Calculated properties

r2SCAN+rVV10 run on Sr2YbS3 (P-3m1) finished: formation energy = -2.5 eV per atom
DFT (r2SCAN) run on V1 W1 (Imma) finished: reflectance (450 nm) = 57 %, reflectance (550 nm) = 55 %, reflectance (633 nm) = 58 %, reflectance (650 nm) = 59 %
GW (G0W0@r2SCAN) run on ZnSiAsP (Cc) finished: calculated band gap = 2.0 eV
DFT (r2SCAN) run on Co1 Ga3 Ru2 (P4/mmm) finished: log moment slope with log volume = 5.42, hydrostatic bulk modulus = 199 GPa